First-principles data

Crystal; Theory; Length of the newly formed Co–H bond in the first product [Å]; First-product Mayer bond order for the newly created Co–H bond; Co Hirshfeld charge (first product) [e]; new Si–Cl bond length in the second product [Å]; MBO of the newly formed Si–Cl bond in product 2; net charge on Si in the second product from Hirshfeld population analysis [e]
vapor-phase ligand metathesis of CoCl2 with SiH(CH3)3 giving CoHCl and SiCl(CH3)3; ωB97X-D3(BJ); 1.57; 0.96; 0.47; 2.08; 1.09; 0.39